First-principles data

WMoN2 in Cc (biaxial ε∥ = -1%, (001) plane) was studied in MACE-MPA-0 (machine-learned potential) (remark: doubtful), where its energy relative to the unstrained structure equals 6.013 meV atom⁻¹ and its ⟨σ∥⟩ (tension positive) equals -9.992 GPa.
Within PET-OMAD-S (machine-learned potential), rubidium aluminate (RbAlO2) in Fd-3m (biaxial ε∥ = -1.6%, (111) plane) is found to have an energy relative to the unstrained structure of 5.755 meV atom⁻¹ and a ⟨σ∥⟩ (tension positive) of -3.579 GPa.
Within PBE, In2GaSb3 in Imm2 (-0.8% uniaxial strain along [010]) is found to have an energy relative to the unstrained structure of 0.392 meV atom⁻¹ and a uniaxial stress (+ tensile, − compressive) of -0.451 GPa.
Within SevenNet-0 (machine-learned potential), Al4ZrC4 in P-3m1 (-1% [1-100] uniaxial strain) is found to have an energy relative to the unstrained structure of 0.911 meV atom⁻¹ and a uniaxial stress (+ tensile, − compressive) of -2.446 GPa.
Within PET-OMat-S (machine-learned potential), Cs2PbGeI6 in Fm-3m (biaxial ε∥ = +3%, (001) plane) is found to have an energy relative to the unstrained structure of 9.899 meV atom⁻¹ and a ⟨σ∥⟩ (tension positive) of 1.022 GPa.
Sc3NSe3 in P-62m (+1.5% uniaxial strain along [11-20]) was studied in CHGNet 0.3.0 (machine-learned potential), where its energy relative to the unstrained structure equals 0.811 meV atom⁻¹ and its uniaxial stress (+ tensile, − compressive) equals 0.869 GPa.
Within PET-OMAD-S (machine-learned potential), silica (SiO2) in C2 (biaxial ε∥ = -1%, (001) plane) is found to have an energy relative to the unstrained structure of 1.226 meV atom⁻¹ and a ⟨σ∥⟩ (tension positive) of -1.115 GPa.
Within PBEsol+U, ZnSnCSe in I2_12_12_1 (-1.5% [010] uniaxial strain) is found to have an energy relative to the unstrained structure of 0.868 meV atom⁻¹ and a uniaxial stress (+ tensile, − compressive) of -0.956 GPa.
Within SevenNet-l3i5 (machine-learned potential), YSc2GaN4 in I4/mmm (-3% biaxial strain in the (100) plane, other dimensions held) is found to have an energy relative to the unstrained structure of 36.33 meV atom⁻¹ and a ⟨σ∥⟩ (tension positive) of -17.54 GPa.
In2PAs in P-4m2 (under +4.5% shear between [001] and [100]) was studied in r2SCAN, where its energy relative to the unstrained structure equals 7.191 meV atom⁻¹ and its tangential stress equals 1.892 GPa.
Within MACE-MPA-0 (machine-learned potential), SrAg2ZrSn2 in R3m (biaxial ε∥ = +1.6%, (0001) plane) is found to have an energy relative to the unstrained structure of 3.923 meV atom⁻¹ and a ⟨σ∥⟩ (tension positive) of 1.477 GPa.
PbSi2C3 in Imm2 (+1.6% [010] uniaxial strain) was studied in PBE, where its energy relative to the unstrained structure equals 3.242 meV atom⁻¹ and its uniaxial stress (+ tensile, − compressive) equals 5.162 GPa.
Li2Ga2Se3S in Cm (biaxial ε∥ = +2%, (001) plane) was studied in PET-MAD-S 1.6 (machine-learned potential), where its energy relative to the unstrained structure equals 3.130 meV atom⁻¹ and its ⟨σ∥⟩ (tension positive) equals 1.068 GPa.
Ge2Si3 in C2/m (-1.2% biaxial strain in the (001) plane) was studied in GFN1-xTB (tight binding), where its energy relative to the unstrained structure equals 2.701 meV atom⁻¹ and its ⟨σ∥⟩ (tension positive) equals -1.589 GPa.
Within r2SCAN, BaSnO2 in P4mm (biaxial ε∥ = -0.75%, (001) plane) is found to have an energy relative to the unstrained structure of 0.477 meV atom⁻¹ and a ⟨σ∥⟩ (tension positive) of -0.567 GPa.
InGa2P3 in P3m1 (biaxial ε∥ = -3.6%, (11-20) plane) was studied in GFN1-xTB (tight binding), where its energy relative to the unstrained structure equals 27.20 meV atom⁻¹ and its ⟨σ∥⟩ (tension positive) equals -5.223 GPa.
Within rigid-ion Morse (force field), MgZn3O4 in P3m1 (biaxial ε∥ = -1.5%, (10-10) plane) is found to have an energy relative to the unstrained structure of 2.330 meV atom⁻¹ and a ⟨σ∥⟩ (tension positive) of -2.086 GPa.
Within MEAM (force field), NiCu2 in I4/mmm (biaxial ε∥ = -0.8%, (001) plane) is found to have an energy relative to the unstrained structure of 0.748 meV atom⁻¹ and a ⟨σ∥⟩ (tension positive) of -1.349 GPa.
Within PET-OMAD-S (machine-learned potential), Ga3AlN4 in Pm (biaxial ε∥ = -2%, (001) plane) is found to have an energy relative to the unstrained structure of 10.58 meV atom⁻¹ and a ⟨σ∥⟩ (tension positive) of -7.726 GPa.
Within PET-OMat-S (machine-learned potential), NbPO5 in P4/nmm (-3% biaxial strain in the (001) plane, other dimensions held) is found to have an energy relative to the unstrained structure of 25.67 meV atom⁻¹ and a ⟨σ∥⟩ (tension positive) of -11.30 GPa.
Ba3HfZr2O9 in Cmmm (+3% biaxial strain in (001), no Poisson relaxation) was studied in PBEsol, where its energy relative to the unstrained structure equals 29.75 meV atom⁻¹ and its ⟨σ∥⟩ (tension positive) equals 10.35 GPa.
cubic double perovskite strontium nickel molybdate (under +1.5% shear between [001] and [110]) was studied in PET-OMat-S (machine-learned potential), where its energy relative to the unstrained structure equals -5.980 meV atom⁻¹ and its tangential stress equals 1.200 GPa.
Within PET-OMat-S (machine-learned potential), Ba2CaIrO6 in Fm-3m (+1.6% [001] uniaxial strain) (remark: not the ground state) is found to have an energy relative to the unstrained structure of 2.146 meV atom⁻¹ and a uniaxial stress (+ tensile, − compressive) of 2.760 GPa.
Al4GaP4Sb in Cm (biaxial ε∥ = -1.5%, (001) plane) was studied in PET-OMAD-S (machine-learned potential), where its energy relative to the unstrained structure equals 3.374 meV atom⁻¹ and its ⟨σ∥⟩ (tension positive) equals -1.698 GPa.
Within Stillinger-Weber (force field), CdHgZnS3 in P3m1 (under +6.75% shear between [1-100] and [11-20]) is found to have an energy relative to the unstrained structure of 12.10 meV atom⁻¹ and a tangential stress of 2.432 GPa.
Within PBE, Si2CGe in P-4m2 (+2% strain along [110], no Poisson relaxation) is found to have an energy relative to the unstrained structure of 3.895 meV atom⁻¹ and a uniaxial stress (+ tensile, − compressive) of 4.113 GPa.
A sheet of TaSSe (+4% biaxial strain in its plane) was studied in SevenNet-0 (machine-learned potential), where its energy relative to the unstrained structure equals 32.75 meV atom⁻¹ and its avg. in-plane σ2D (tension > 0) equals 3.825 N/m.
Within MACE-MPA-0 (machine-learned potential), TaNbRu5Co in Immm (-3% uniaxial strain along [100]) is found to have an energy relative to the unstrained structure of 12.37 meV atom⁻¹ and a uniaxial stress (+ tensile, − compressive) of -9.309 GPa.
Within PET-OMAD-S (machine-learned potential), Si5C2Ge3 in I-4m2 (+1% biaxial strain in the (001) plane) is found to have an energy relative to the unstrained structure of 1.991 meV atom⁻¹ and a ⟨σ∥⟩ (tension positive) of 1.932 GPa.
TaMo2ReS8 in Pmm2 (biaxial ε∥ = -1%, (010) plane) was studied in PET-OMAD-S+D3(BJ) (machine-learned potential), where its energy relative to the unstrained structure equals 3.192 meV atom⁻¹ and its ⟨σ∥⟩ (tension positive) equals -3.095 GPa.
DyPtBi in F-43m (+1% biaxial strain in the (001) plane, other dimensions held) was studied in PET-OMat-S (machine-learned potential), where its energy relative to the unstrained structure equals 2.980 meV atom⁻¹ and its ⟨σ∥⟩ (tension positive) equals 1.863 GPa.
Within PET-OMat-S+D3(BJ) (machine-learned potential), 19H-SiC in P3m1 (-1% biaxial strain in the (10-10) plane) is found to have an energy relative to the unstrained structure of 3.662 meV atom⁻¹ and a ⟨σ∥⟩ (tension positive) of -5.763 GPa.